Simulation summary

Compound & System & Method & Remark & Result \\
\hline
gallium vacancy near the interface of SiO₂ with the two polar faces of GaN & 1.2 Å deep in GaN from interface 2, the N-polar (0001̄) face of GaN in contact with SiO₂, 4-fold N coordinated & r2SCAN & one site in one model; the defect moves or rebonds away from this site; includes a wider rearrangement of the stack; not converged with the cell's size; an unsure charge correction; the same calculation in HSE06 missed its lab check & (0/-3) charge transition level above the VBM of GaN 1.54 eV \\
V_N–H pair near the Al₂O₃/GaN(0001) heterointerface & depth 0.9 Å in the GaN, N-polar (0001̄) face against Al₂O₃, interface 2 & r2SCAN & one site in one model; a metastable level in HSE06; the same calculation in HSE06 missed its lab check & (+1/0) charge transition level above the VBM of GaN 1.82 eV \\